Computed values

- Hf2PdN (Cmcm): r2SCAN+D3(BJ) calculated E<sub>g</sub> 0.00 eV
- AgBiS<sub>2</sub> (R-3m): vdW-DF-cx calculated E<sub>g</sub> 0.47 eV [expt.: AgBiS2 (cubic distorted rocksalt, Fm-3m): optical gap 0.9 eV (bulk)]
- Ba<sub>2</sub>ZrGeO<sub>6</sub> (P4/mmm): HSE12s calculated E<sub>g</sub> 4.89 eV
- WMo<sub>2</sub>Se<sub>6</sub> (P-6m2), +3% biaxial strain parallel to (0001), zero out-of-plane strain: r2SCAN+D3(BJ) calculated E<sub>g</sub> 0.62 eV